Q: What does PBEsol give for a two-dimensional crystal of molybdenum disulfide?
A: The lattice constant a is 3.138 Å, the mean distance to the nearest neighbour is 2.390 Å and the height between the outermost atoms is 3.116 Å.

Q: What does PBE+D3(BJ) give for SSeSn in C2/m (under uniaxial strain of -1% in the [010] direction)?
A: The lattice constant a is 13.52 Å, the lattice constant b is 3.720 Å, the lattice constant c is 6.504 Å, the density is 5.273 g/cm³, the mean distance to the nearest neighbour is 2.634 Å and the shortest distance from S to its first shell of neighbours is 2.601 Å.

Task: estimate the PBE+U result for Cd₄CuEu in P6̄2m.
Answer: lattice constant a 10.47 Å and lattice constant c 4.424 Å

Q: What does PBE give for RbCdF3 in Pm-3m?
A: The lattice constant a is 4.503 Å, the density is 4.636 g/cm³, the mean distance to the nearest neighbour is 2.438 Å, the shortest distance from Cd to its first shell of neighbours is 2.251 Å and the longest distance from Cd to its first shell of neighbours is 2.251 Å.
As measured, it has a = 4.399 Å (cubic perovskite) and a density of 4.971 g/cm³ (perovskite (cubic), 298 K, X-ray).

Task: estimate the PBE result for ordered In₀.₇₅Al₀.₂₅P₀.₇₅Sb₀.₂₅ in Amm2.
Answer: lattice constant a 3.892 Å, lattice constant b 11.12 Å, lattice constant c 8.153 Å, density 5.518 g/cm³ and mean distance to the nearest neighbour 2.656 Å

Task: estimate the PBEsol result for Br₂CsIPb in P4/mmm (under uniaxial strain of -0.8% in the [110] direction).
Answer: lattice constant a 5.873 Å, lattice constant c 6.284 Å, density 4.801 g/cm³, mean distance to the nearest neighbour 3.216 Å, shortest distance from I to its first shell of neighbours 3.142 Å and longest distance from I to its first shell of neighbours 3.142 Å

Q: What does PBE+D3(BJ) give for ReS₃TeTi in P3m1?
A: The lattice constant a is 3.342 Å, the lattice constant c is 12.19 Å, the density is 6.448 g/cm³ and the mean distance to the nearest neighbour is 2.456 Å.

Q: What does PBEsol give for Ga2AlP3 in P3m1?
A: The lattice constant a is 3.857 Å, the lattice constant c is 9.445 Å, the density is 3.538 g/cm³, the mean distance to the nearest neighbour is 2.360 Å, the shortest distance from Ga to its first shell of neighbours is 2.355 Å and the longest distance from Ga to its first shell of neighbours is 2.363 Å.

Q: What does PBE give for ClGaS₂Zn in P2/m (at a pressure of 3 GPa)?
A: The lattice constant a is 3.931 Å, the lattice constant b is 3.480 Å, the lattice constant c is 7.372 Å, the density is 3.934 g/cm³, the mean distance to the nearest neighbour is 2.382 Å and the shortest distance from Cl to its first shell of neighbours is 2.625 Å.

Task: estimate the PBE result for ordered Ta₀.₅Nb₀.₅C in P6̄m2.
Answer: lattice constant a 3.054 Å, lattice constant c 5.752 Å, density 10.65 g/cm³ and mean distance to the nearest neighbour 2.273 Å

Q: What does PBE+D3(BJ) give for AlAs₃B₂ in P3̄m1 (at a pressure of 1 GPa)?
A: The lattice constant a is 3.351 Å, the lattice constant c is 19.62 Å, the density is 4.760 g/cm³, the mean distance to the nearest neighbour is 2.076 Å, the shortest distance from Al to its first shell of neighbours is 2.109 Å and the longest distance from Al to its first shell of neighbours is 2.109 Å.

Q: What does rev-vdW-DF2 give for ordered Sn₀.₅Ge₀.₅O in P4/nmm (biaxially strained by -0.8% in the (001) plane)?
A: The lattice constant a is 3.699 Å, the lattice constant c is 9.268 Å, the density is 5.848 g/cm³, the mean distance to the nearest neighbour is 2.157 Å, the shortest distance from O to its first shell of neighbours is 2.102 Å and the longest distance from O to its first shell of neighbours is 2.211 Å.